Calculated properties

DFT (r2SCAN) gives BaAcAgO3 (R3m) a net magnetization of 0.0 μ_B/atom.

DFT (r2SCAN) predicts that CaOs2As2 (I4/mmm) has a net magnetization of 0.0 μ_B/atom.

DFT (r2SCAN) predicts that AgCdAl8 (P-3m1) has a net magnetization of 0.0 μ_B/atom.

DFT (r2SCAN) gives LiPt$_{3}$B (P$\bar{6}$2m) a net magnetization of 0.0 μ_B/atom.

DFT-PBEsol gives Ba$_{2}$Hg$_{2}$InSn (P$\bar{6}$m2) a net magnetization of 0.0 μ_B/atom.

DFT (r2SCAN) gives CaZnOSe (P6$_{3}$mc) a net magnetization of 0.0 μ_B/atom.

optB86b-vdW gives BeHCO (P-3m1) a net magnetization of 0.0 μ_B/atom.

DFT (r2SCAN) predicts that LiNpO$_{4}$ (R$\bar{3}$m) has a net magnetization of 0.0 μ_B/atom.

DFT (r2SCAN) gives ScReC$_{2}$ (R3m) a net magnetization of 0.0 μ_B/atom.

r2SCAN+rVV10 gives monoclinic SiCH2Br2 (#12) a net magnetization of 0.0 μ_B/atom.

vdW-DF-cx predicts that LiAuS (Cmme) has a net magnetization of 0.0 μ_B/atom.

r2SCAN+rVV10 predicts that MgTeCl$_{6}$ (R3) has a net magnetization of 0.0 μ_B/atom.